Calculations on tetragonal CoTa$_{2}$ [I4/mcm] with BLYP yield a density of states within about 0.2 eV of the Fermi level of 0.909 states/eV per atom.
Calculations on CaZnSn [P4/nmm] with MS2 yield a density of states within about 0.2 eV of the Fermi level of 0.204 states/eV per atom.
Calculations on orthorhombic Mo$_{2}$VNb [Imm2] with DFT (PBEsol) yield a density of states within about 0.2 eV of the Fermi level of 0.657 states/eV per atom, a mean Fermi velocity of 5.626 10⁵ m/s, a shear modulus (Hill average) of 84.86 GPa, a Young's modulus (Hill average) of 227.0 GPa, a Drude plasma energy (mean over directions) of 6.859 eV and a resistivity times mean free path, ρλ (mean over directions) of 7.293 10⁻¹⁶ Ω m².
Calculations on beta-Sn [I41/amd] with LDA+SOC yield a density of states within about 0.2 eV of the Fermi level of 0.459 states/eV per atom and a mean Fermi velocity of 12.65 10⁵ m/s.